Calculated properties

- Cr3B4 (Immm), at 4 GPa: r2SCAN longest B–X distance (X = first-shell neighbor) 1.743 angstrom, volumetric change -1.206 %
- C4H12Al2B12Cl12 (P21/c), at 2 GPa: HSE06+D3 longest B–X distance (X = first-shell neighbor) 1.800 angstrom, volumetric change -13.37 %
- Mg2Pt4B (Cmmm): r2SCAN longest B–X distance (X = first-shell neighbor) 2.105 angstrom
- Nb3B4 (#71), biaxial ε∥ = +1%, (100) plane: r2SCAN longest B–X distance (X = first-shell neighbor) 1.836 angstrom, strain along the (100) plane normal -0.503 %